| Compound | Space group | Theory | Remark | Result |
|---|---|---|---|---|
| Cu2CdMnIn2O6 | Pm | r2SCAN+U | - | maximum local magnetic moment 3.97 Bohr magnetons; net magnetization 0.00 T; energy change from FM to the most stable non-FM ordering -48 meV per magnetic atom |
| Cu3O4 | Fm-3m | SCAN | - | maximum local magnetic moment 0.23 Bohr magnetons; net magnetization 0.13 T; unsigned degree of spin polarisation at E_F 98 %; energy change from FM to the most stable non-FM ordering 9 meV per magnetic atom |
| ZrMn2CoIr4Ga2 | P4/mmm | r²SCAN | - | maximum local magnetic moment 3.49 Bohr magnetons; net magnetization 0.71 T; unsigned degree of spin polarisation at E_F 64 %; energy change from FM to the most stable non-FM ordering 9 meV per magnetic atom |
| Ni2Cr2Se5 | P21/m | r2SCAN+rVV10 | the magnetic order is undecided | maximum local magnetic moment 2.95 Bohr magnetons; net magnetization 0.34 T; unsigned degree of spin polarisation at E_F 40 %; energy change from FM to the most stable non-FM ordering -30 meV per magnetic atom |